Compound; Space group; Method; Largest local moment [Bohr magnetons]; μ_0M_s [T]; Energy of the lowest non-ferromagnetic order relative to the ferromagnetic state [meV per magnetic atom]
Cl4 Cr1 Tl2; I4/mmm, No. 139; DFT (r2SCAN); 3.48; 0.24; 0.0